Simulation summary

A nitrogen-on-carbon substitution (site 1 of 6) in SnSi5C6 (space group P3m1, no. 156) (dopant: N, 16.7%) was studied in r2SCAN, where its a equals 3.157 Å, its lattice constant c equals 15.51 Å, its mean dopant-site bond length (CN = 4) equals 1.913 Å and its lattice volume change on a per-atom basis equals -0.670 %. A cadmium-on-aluminum substitution (next to 4 As) in ordered AlP0.5As0.5 (space group R3m, no. 160) (1 out of 16) was studied in PBE, where its a equals 3.972 Å, its lattice constant c equals 39.36 Å, its mean dopant-site bond length (CN = 4) equals 2.607 Å and its lattice volume change on a per-atom basis equals 1.179 %. Ni2Pd (space group P-3m1, no. 164) was studied in PBE, where its a equals 2.640 Å, its lattice constant c equals 6.258 Å, its density equals 9.836 g/cm3, its mean nearest-neighbor separation equals 2.513 Å and its minimum distance between any two atoms equals 2.449 Å. Within PBE+D3(BJ), a mercury-on-indium substitution in ordered In0.5Ga0.5Se0.5Te0.5 (space group P-6m2, no. 187) (1 out of 8) is found to have an a of 4.014 Å, a lattice constant c of 16.61 Å, a mean dopant-site bond length (CN = 4) of 2.829 Å and a lattice volume change on a per-atom basis of -1.265 %. Within r2SCAN, AlGaInAs3 (space group Imm2, no. 44) is found to have an a of 4.105 Å, a length of lattice vector b of 4.111 Å, a lattice constant c of 17.48 Å, a density of 4.910 g/cm3, a mean nearest-neighbor separation of 2.493 Å and a minimum distance between any two atoms of 2.464 Å. MoVO2 (space group P-3m1, no. 164) was studied in PBE (remark: doubtful), where its a equals 2.736 Å, its lattice constant c equals 5.968 Å, its density equals 7.680 g/cm3, its mean nearest-neighbor separation equals 2.153 Å and its minimum distance between any two atoms equals 2.134 Å. Pt2Si (space group Pnma) was studied in PBEsol, where its a equals 6.448 Å, its length of lattice vector b equals 3.636 Å, its lattice constant c equals 7.400 Å, its density equals 16.01 g/cm3, its mean nearest-neighbor separation equals 2.362 Å and its minimum distance between any two atoms equals 2.328 Å. Experiment gives Pt2Si (α, ZrH2 type, I4/mmm) a density of 15.196 g/cm³ (at 34 at.% Si, X-ray density). Within PBEsol, Zn substituting for Ga in InGaAlN3 (space group P3m1) (1 in 4) is found to have an a of 3.253 Å, a lattice constant c of 8.114 Å, a mean dopant-site bond length (CN = 4) of 2.036 Å and a lattice volume change on a per-atom basis of 0.069 %. Within rev-vdW-DF2, GeSb2Se4 (space group R3m, no. 160) is found to have an a of 4.023 Å, a lattice constant c of 39.01 Å, a density of 5.757 g/cm3, a mean nearest-neighbor separation of 2.792 Å and an average interlayer distance d of 13.00 Å. Within PBE+D3(BJ), ZrCl3 (space group P6_3/mcm, no. 193) is found to have an a of 6.307 Å and a lattice constant c of 5.997 Å. Measurements on it find a = 6.38 Å (β-TiCl3 type, X-ray diffraction). Al2GaAs2Sb (space group Cm, no. 8) was studied in PBE, where its a equals 13.83 Å, its length of lattice vector b equals 4.178 Å, its lattice constant c equals 5.899 Å, its density equals 4.256 g/cm3, its mean nearest-neighbor separation equals 2.518 Å and its interaxial angle β in the conventional cell equals 115.1 °. Within PBE, bcc Au is found to have an a of 3.298 Å. NbTa2N3 (space group P-62c, no. 190) was studied in PBEsol, where its a equals 5.184 Å, its lattice constant c equals 5.792 Å, its density equals 12.24 g/cm3, its mean nearest-neighbor separation equals 2.073 Å and its minimum distance between any two atoms equals 2.031 Å. Within PBE, MoN (space group P6_3/mmc, no. 194) is found to have an a of 2.857 Å and a lattice constant c of 11.40 Å. Within PBEsol, Ga2Al2AsSb3 (space group R3m) is found to have an a of 4.271 Å and a lattice constant c of 41.78 Å. Within PBEsol, a phosphorus-on-sulfur substitution in ordered ZnS0.5Se0.5 (space group P6_3mc, no. 186) (dopant: P, 12.5%) is found to have an a of 3.876 Å, a lattice constant c of 12.79 Å, a mean dopant-site bond length (CN = 4) of 2.296 Å and a lattice volume change on a per-atom basis of 0.008 %. Within PBEsol, Ge substituting for V in BVS4 (space group I-4) (1 in 5) is found to have an a of 5.060 Å, a lattice constant c of 9.014 Å, a mean dopant-site bond length (CN = 4) of 2.248 Å and a lattice volume change on a per-atom basis of -0.648 %. ordered GaTe0.5S0.5 (space group R3m, no. 160) was studied in r2SCAN+D3(BJ), where its a equals 3.852 Å, its lattice constant c equals 24.14 Å, its density equals 4.804 g/cm3, its mean nearest-neighbor separation equals 2.462 Å and its average interlayer distance d equals 8.047 Å. A lead-on-gallium substitution in ordered In0.5Ga0.5Te (space group P-6m2, no. 187) (1 out of 8) was studied in PBE+D3(BJ), where its a equals 4.246 Å, its lattice constant c equals 16.96 Å, its mean dopant-site bond length (CN = 4) equals 2.940 Å and its lattice volume change on a per-atom basis equals 1.948 %. Within PBEsol, Mo2WGe4Si2 (space group C2/m, no. 12) is found to have an a of 12.69 Å, a length of lattice vector b of 3.268 Å, a lattice constant c of 8.060 Å, a density of 9.289 g/cm3, a mean nearest-neighbor separation of 2.621 Å and an interaxial angle β in the conventional cell of 129.4 °. Within PBE, CrMoCN (space group P3m1) (remark: doubtful) is found to have an a of 2.812 Å, a lattice constant c of 5.439 Å, a density of 7.758 g/cm3, a mean nearest-neighbor separation of 2.086 Å and a minimum distance between any two atoms of 2.049 Å. Within r2SCAN, Sn substituting for W (site 1 of 2) in WMo3N4 (space group Cm) (1 in 4) is found to have an a of 10.08 Å, a length of lattice vector b of 5.746 Å, a lattice constant c of 5.673 Å, a mean dopant-site bond length (CN = 6) of 2.299 Å and a lattice volume change on a per-atom basis of 1.730 %. Within PBE, BiNi2Y2Sb (space group R3m, no. 160) is found to have an a of 4.544 Å, a lattice constant c of 22.28 Å, a density of 7.827 g/cm3, a mean nearest-neighbor separation of 2.745 Å and a minimum distance between any two atoms of 2.714 Å. An oxygen-on-nitrogen substitution (next to 3 Al and 3 Nb) in AlNb2N3 (space group C2/m, no. 12) (1 out of 18) was studied in PBEsol, where its a equals 10.45 Å, its length of lattice vector b equals 2.917 Å, its lattice constant c equals 8.544 Å, its mean dopant-site bond length (CN = 6) equals 2.187 Å and its lattice volume change on a per-atom basis equals 0.041 %. Au substituting for Co in CoNi2Si6 (space group P-3m1) (1 in 4) was studied in PBE, where its a equals 3.851 Å, its lattice constant c equals 9.514 Å, its mean dopant-site bond length (CN = 8) equals 2.519 Å and its lattice volume change on a per-atom basis equals 3.614 %. A tellurium-on-selenium substitution in Cd3S2Se (space group C2, no. 5) (1 out of 4) was studied in PBE, where its a equals 7.348 Å, its length of lattice vector b equals 4.130 Å, its lattice constant c equals 9.758 Å, its mean dopant-site bond length (CN = 6) equals 3.194 Å and its lattice volume change on a per-atom basis equals 2.342 %. Within PBE, ZnPt (space group C2/m, no. 12) is found to have an a of 4.068 Å, a length of lattice vector b of 4.061 Å, a lattice constant c of 3.540 Å, a density of 14.79 g/cm3, a mean nearest-neighbor separation of 2.694 Å and an average distance d_avg from Zn to the 12 nearest atoms of 2.755 Å. Zr substituting for Ca in LiCaCu4 (space group Cmmm) (under +0.5% of biaxial strain in the (100) plane ({11-20} on the underlying hexagonal axes), 16.7% Zr) was studied in PBE, where its a equals 4.986 Å, its length of lattice vector b equals 9.297 Å, its lattice constant c equals 4.195 Å, its mean dopant-site bond length (CN = 18) equals 3.141 Å and its lattice volume change on a per-atom basis equals -0.590 %. Within PBE+D3(BJ), ordered MoS0.75Se0.75Te0.5 (space group Pm, no. 6) is found to have an a of 5.668 Å, a length of lattice vector b of 3.282 Å and a lattice constant c of 12.77 Å. Within PBE, Re substituting for W (next to 4 V and 4 W) in NbVW2 (space group P2/m) (6.25% Re) is found to have an a of 5.239 Å, a length of lattice vector b of 4.476 Å, a lattice constant c of 5.486 Å, a mean dopant-site bond length (CN = 8) of 2.731 Å and a lattice volume change on a per-atom basis of -0.329 %. A selenium-on-bromine substitution (site 1 of 2) in ordered LiBr0.5Cl0.5 (space group Imma, no. 74) (1 out of 8) was studied in PBEsol, where its a equals 7.398 Å, its length of lattice vector b equals 10.52 Å, its lattice constant c equals 7.479 Å, its mean dopant-site bond length (CN = 6) equals 2.684 Å and its lattice volume change on a per-atom basis equals 0.027 %. Within PBE, a 2D sheet of ordered W0.5Mo0.5Se1.5Te0.5 is found to have an a of 3.373 Å, a length of lattice vector b of 5.837 Å, a mean nearest-neighbor separation of 2.574 Å, a thickness d from the bottommost to the topmost atom of 3.557 Å and an average distance d_avg from Te to the 3 nearest atoms of 2.720 Å.